Simulation summary

1. monoclinic Mg₂ZnCdSe₄ (space group Cm, monoclinic): HISS mean atomic volume 25.8 A^3/atom
2. tetragonal BaScO₂F (space group P4/mmm, tetragonal): r2SCAN enthalpy of formation -3.72 eV/atom
3. Zn4RhNi (space group I4/mmm): HSE06 computed E_gap 0.00 eV
4. orthorhombic NiCu₃ (space group Pmmm, orthorhombic): r2SCAN (remark: without LO-TO splitting) highest-frequency Γ mode without LO–TO splitting 273 cm-1
5. rhombohedral Ag₃TiF₇ (space group R3m, rhombohedral): PET-MAD-S 1.6 (machine-learned potential) enthalpy of formation -2.32 eV/atom
6. Ta2SiC (space group Immm): PBEsol mean density of states in a window of roughly ±0.2 eV centred on EF 0.301 states/eV per atom, Fermi-surface average of vF 5.334 10⁵ m/s, Voigt–Reuss–Hill shear modulus 103.9 GPa, Young's modulus E in the Hill approximation 263.9 GPa, Hill-averaged Poisson ratio 0.270, polycrystalline longitudinal elastic wave velocity vl 5.317 km s⁻¹
7. monoclinic ordered Cu₅Sn₀.₅Ge₀.₅ (space group C2/m, monoclinic), at 6 gigapascals: PBEsol softest optical mode frequency at q = 0 (negative if unstable) 76.18 cm-1
8. tetragonal Pd₈Ag (space group I4/mmm, tetragonal): HSE06 computed E_gap 0.00 eV
9. ScCuSnS3 (space group P21/m): r2SCAN mean atomic volume 20.1 A^3/atom
10. tetragonal RhCuAl₂ (space group P4/mmm, tetragonal): GAM enthalpy of formation -0.62 eV/atom
11. orthorhombic SiSSe (space group Ima2, orthorhombic), at 8 gigapascals: GW (G₀W₀@HSE06) computed E_gap 3.17 eV
12. tetragonal Cs₂Li₂SSe (space group P4mm, tetragonal): PBEsol C13 15.14 GPa, C33 28.16 GPa, C44 12.73 GPa, Hill-averaged Poisson ratio 0.234, polycrystalline longitudinal elastic wave velocity vl 3.162 km s⁻¹, transverse acoustic velocity vT in polycrystalline form 1.864 km s⁻¹
13. tetragonal Si₄C₃Ge (space group I4̄2m, tetragonal), +1.6% strain along the [001] axis, no transverse cell relaxation: LDA (remark: doubtful: the gap is so narrow that the bands may be crossed or inverted) computed smallest valence-to-conduction band gap at the same k-point 0.251 eV
14. Ti2PtS3Se3 (space group P3m1), on the lattice of Sn2PtS3Se3: HSE06+D3(BJ) computed smallest valence-to-conduction band gap at the same k-point 0.468 eV
15. BaNi2Ge2O7 (space group I4/mmm): rigid-ion Morse (force field) (remark: not the ground state) mean atomic volume 10.7 A^3/atom
16. trigonal Na₃In₃SeS₅ (space group P31m, trigonal), at 1.5 gigapascals: PET-OMAD-S (machine-learned potential) (remark: without LO-TO splitting) highest-frequency Γ mode without LO–TO splitting 280 cm-1
17. monoclinic BaAg₂SiS₂Te₂ (space group C2, monoclinic), under biaxial strain of +1.6% in the (001) plane: PBEsol energy difference ΔE with respect to the unstrained lattice 1.624 meV per atom, avg. in-plane stress (+ = tension) 0.617 GPa
18. trigonal Hf₃NbCN₃ (space group P3m1, trigonal): TPSS (remark: doubtful: it includes the strain energy of another functional's geometry) enthalpy of formation -1.41 eV/atom
19. CaMgS2 (space group Cmcm): PET-OMat-S (machine-learned potential) enthalpy of formation -1.72 eV/atom
20. triclinic GaTeI (space group P1̄, triclinic): HSE06+D3(BJ) computed E_gap 1.53 eV
21. TaSi5C6 (space group P3m1): PET-OMAD-S (machine-learned potential) (remark: doubtful: the cell is unstable against strain in DFT) Voigt–Reuss–Hill shear modulus 102.2 GPa, Young's modulus E in the Hill approximation 263.4 GPa, C11 412.3 GPa, C12 95.18 GPa, C13 104.3 GPa, C33 446.7 GPa
22. cubic K₂TiTeO₆ (space group Fm3̄m, cubic), same cell size and shape as K₂HfTeO₆: PBEsol (remark: doubtful) εs 158.0
23. cubic ordered Zr₀.₅Ti₀.₅Zn₂ (space group F4̄3m, cubic): PBEsol (remark: without LO-TO splitting) highest-frequency Γ mode without LO–TO splitting 301 cm-1
24. BeZn3Te4 (space group I-42m), -2% biaxial strain in the (001) plane: r2SCAN softest optical mode frequency at q = 0 (negative if unstable) 62.48 cm-1, mean high-frequency relative permittivity 7.620, n_avg (long-wavelength limit, mean over directions) 2.760, birefringence Δn (ne − no) 0.033